cobalt disilicide (Fm-3m), Ti interstitial migration
functional: RPBE on r2SCAN geometries
remark: not checked against measurements
E_m (3D): 2.94 eV
highest saddle-point energy along the Ti diffusion path relative to bulk Ti: 1.89 eV

adsorbed Si atom on Si-terminated HfSi(100) (FeB structure), unreconstructed surface, lowest-energy termination
functional: RPBE
remark: the same calculation in r2SCAN missed its lab check on pure metals' adatoms; uses lower magnetic states in which it wasn't relaxed; this ideal face wouldn't be stable in equilibrium
migration energy along [010]: 0.67 eV
E_m⊥, migration barrier perpendicular to the [010] direction: 1.22 eV

diamond cubic silicon, Ti interstitial migration, path: the lowest for long-range travel, charge 0
functional: GGA-PBEsol
remark: an unconfirmed saddle
E_mig: 1.98 eV

wurtzite gallium(III) nitride (P6_3mc), vacancy-mediated F diffusion on the N sublattice, path: the lowest for long-range travel within one plane, charge +3
functional: HSE
remark: the pair may not be bound; not checked against measurements
E_mig: 3.43 eV

Au adatom on Al-terminated fluorite AuAl2(111), unreconstructed surface, lowest-energy termination
functional: RPBE
remark: the same calculation in r2SCAN missed its lab check on pure metals' adatoms; this ideal face wouldn't be stable in equilibrium
energy barrier to migration: 0.57 eV
activation energy for diffusion (formation + migration), stoichiometric crystal at 300 °C: 0.72 eV

CuAu-I ordered In0.5Ga0.5As, Zn interstitial migration, an ordered alloy, path: the lowest for long-range travel within one plane, charge +2
functional: HSE
remark: not checked against measurements
E_mig: 0.73 eV

diffusion of the Al self-interstitial along the Σ5 (310)[001] symmetric tilt grain boundary in L12 Al3Sc
functional: RPBE
remark: not checked against measurements
migration energy along [001]: 0.02 eV

α-quartz SiO2 (P3221), B migration by the interstitial mechanism, path: the lowest for long-range travel along one line, charge +3
functional: GGA-PBEsol
remark: not checked against measurements
E_mig: 0.86 eV

wurtzite aluminum nitride, vacancy-mediated Fe diffusion on the Al sublattice, path: the lowest for long-range travel within one plane, charge -3
functional: GGA-PBEsol
remark: not checked against measurements
E_mig: 1.96 eV

niobium disilicide (P6_222), Nb self-interstitial
functional: RPBE
remark: the same calculation in r2SCAN missed its lab check on diffusion in compounds
migration barrier along c: 0.90 eV
activation energy for diffusion along c (formation + migration), stoichiometric crystal at 300 °C: 6.57 eV

diffusion of the Si self-interstitial along the coincidence interface of Si-terminated CoSi2(111) with two sheets of graphene, graphene strained by 0.1% and 0.1% to fit a 3:7 surface-cell match at 10.9° rotation
functional: rev-vdW-DF2
remark: the same calculation in r2SCAN missed its lab check; an idealized interface; the defect's lowest form includes an antisite, and might come apart
migration energy along [-101]: 1.38 eV
migration energy along [1-21]: 1.38 eV
lowest activation energy for migration along the boundary minus that in the bulk: -1.24 eV
migration barrier in the easiest direction minus the bulk's, plus the segregation energy: -2.91 eV

ditantalum nitride (P-31m), vacancy-mediated Li diffusion, replacing tantalum, with a tantalum-site vacancy as its partner
functional: optB86b-vdW on r2SCAN geometries
remark: not checked against measurements; activation energies built on it missed their lab check
in-plane migration barrier, (001) plane: 3.44 eV
upper bound on the barrier to 3D long-range migration, E_m: 3.84 eV
E_saddle,max (solute hops) − E_min (solute–vacancy pair): 1.37 eV